When Rh(111) on LiF(110) (rock salt structure) is calculated with r²SCAN+rVV10 with HSE06 band edges, the n-SBH is 6.27 eV.
When the body-centered cubic V(100)/cubic NaBr(100) contact is calculated with r²SCAN+rVV10 with HSE06 band edges (remark: this method failed a lab check: a barrier's change between two metals on one substrate), the n-SBH is 0.655 eV and the p-SBH is 4.68 eV.
When the cubic TiN(100)/orthorhombic Sr3Sn2O7(100) contact is calculated with r²SCAN+rVV10 with HSE06 band edges (remark: this method failed a lab check: a barrier's change between two metals on one substrate), the n-SBH is -0.278 eV and the p-SBH is 4.41 eV.
When Cr3Si on Ge(111) is calculated with r²SCAN with HSE06 band edges, the n-SBH is 0.598 eV and the p-SBH is 0.0542 eV.
When the fcc Co(111)/rhombohedral BaTiF6(11-20) contact is calculated with r²SCAN+rVV10 with HSE06 band edges (remark: this method failed a lab check: a barrier's change between two metals on one substrate), the n-SBH is 0.635 eV and the p-SBH is 6.00 eV.
We ran r²SCAN with HSE06 band edges on Pd on BAs(001) (remark: this method failed a lab check: a barrier's change between two contacts on one III–V crystal; this method failed a lab check: a barrier's change between two nitrides or other such compounds on Si or Ge) and found that its n-SBH is 1.43 eV and its p-SBH is 0.332 eV.
When Fm-3m Cu(111) on P-4m2 Ga2AsP(100) [zincblende (110)], fit 3 is calculated with r²SCAN+rVV10 with HSE06 band edges (remark: this method failed a lab check: a barrier's change between two metals on one substrate), the n-SBH is 1.04 eV and the p-SBH is 0.719 eV.
When the face-centered cubic Pt(111)/orthorhombic Na2PtO2(011) contact is calculated with r²SCAN+rVV10 with HSE06 band edges (remark: this method failed a lab check: a barrier's change between two metals on one substrate), the n-SBH is 2.39 eV and the p-SBH is 0.799 eV.
When ML ZrNCl/1T-TaS2 is calculated with r²SCAN+rVV10 with HSE06 band edges (remark: this method failed a lab check: a barrier's change between two contacts, against spectra), the n-SBH is 0.667 eV and the p-SBH is 2.21 eV.
We ran r²SCAN+rVV10 with HSE06 band edges on the face-centered cubic Pt(111)/rhombohedral RbLaS2(0001) contact (remark: this method failed a lab check: a barrier's change between two metals on one substrate) and found that its n-SBH is 3.08 eV and its p-SBH is 0.348 eV.
When the polar orthorhombic hafnia-structured HfO2(210)–RuAl(110) interface is calculated with r²SCAN+rVV10 with HSE06 band edges, the n-SBH is 2.65 eV.
When the Re/CdS(10-10) metal-semiconductor junction is calculated with r²SCAN with HSE06 band edges (remark: this method failed a lab check: a barrier's change between two contacts on one III–V crystal; this method failed a lab check: a barrier's change between two nitrides or other such compounds on Si or Ge), the n-SBH is 0.0558 eV and the p-SBH is 2.11 eV.